Calculated properties

| Crystal | Case | Theory | Remark | Infrared intensity (per cell, summed over both in-plane directions) [km/mol] |
|---|---|---|---|---|
| low-cristobalite SiO2(101) (single-silanol coverage: 4.9 nm⁻²) | band of the antisymmetric Mo-N stretch of N bonded to two C and Mo (mixed with the symmetric N-C stretch of CH3 bonded to N; rock of CH3 bonded to N; one mode per cell) at the reacting site after the step O-Mo(NMe2)3* → O-MoH(NMe2)2* + MeN=CH2 (earlier: Mo(NMe2)4 binds at O-H and loses NMe2 as HNMe2), in-plane cell area of 1.6 nm² | PBEsol | not checked against measurements; the product may have lower forms; rough, from few k-points | 5.8 |